r2SCAN predicts that ScTiNb2CN3 [P3m1, #156] has a volume of 10.6 Å³ per atom.

r2SCAN gives Na2Ni12As7 [P-6, #174] an enthalpy of formation of -0.34 eV per atom.

r2SCAN+D4 predicts that Au6SeS3 [P2] has an enthalpy of formation of -0.04 eV per atom.

r2SCAN predicts that Cs2Hg3Te4 [P42/mcm, #132] has a volume of 39.1 Å³ per atom.

r2SCAN predicts that NaTe3 [P-3c1, #165] has an enthalpy of formation of -0.47 eV per atom. As measured, it has a formation enthalpy of -50.3 kcal/mol, or -0.545 eV/atom (298 K).

r2SCAN+rVV10 predicts that CsGa(CN2)2 [I4/mcm, #140] has a density of 3.24 g cm⁻³, a ΔE vs. competing phases of 50 meV atom⁻¹ and a cohesive energy per atom of 5.14 eV per atom.

r2SCAN+rVV10 predicts that TcN4Cl2 [C2/m] has a calculated energy band gap of 0.00 eV.

r2SCAN predicts that AlB2-type molybdenum diboride has an enthalpy of formation of -0.27 eV per atom. In experiments on it, the formation enthalpy is -0.332 eV/atom (hexagonal, 298 K).